Simulation summary

- AuCu3-type ScGa$_3$, -0.75% biaxial strain in the (111) plane: r2SCAN (remark: without LO-TO splitting) highest optical phonon frequency at Γ 263 cm^-1
- hcp Lu: PET-OMAD-S (machine-learned potential) (remark: without LO-TO splitting) highest optical phonon frequency at Γ 112 cm^-1